DFT results

| Compound | Symmetry | Functional | Remark | Heat of formation [eV per atom] |
|---|---|---|---|---|
| HfSnS$_4$ | I2$_1$2$_1$2$_1$, no. 24 | PBE | - | -0.81 |
| LiLaPbP$_2$ | Pmmm, no. 47 | PBEsol | - | -0.75 |
| ScTi$_3$O$_4$ | Cmmm, no. 65 | PBE | doubtful: it includes the strain energy of another functional's geometry | -2.45 |
| Sn2TiS5Se | P3m1 | rev-vdW-DF2 | - | -0.76 |